Within DFT (PBEsol), HP3-SiS2 ((110)-plane biaxial strain: -0.8%) is found to have a minimum optical phonon frequency ω_min at the Γ point (imaginary modes negative) of 115.6 1/cm, a mean phonon thermal conductivity κph at a temperature of 300 K of 10.52 W m⁻¹ K⁻¹, an in-plane (⊥ c) lattice thermal conductivity at 300 K of 9.563 W m⁻¹ K⁻¹, a phonon thermal conductivity along the c-axis at 300 K of 12.42 W m⁻¹ K⁻¹ and a directionally averaged lattice thermal conductivity at 300 K without isotope scattering of 10.68 W m⁻¹ K⁻¹.